* Ti3SrBa2O9 (Amm2, no. 38): WC CBM effective mass 0.64 m_0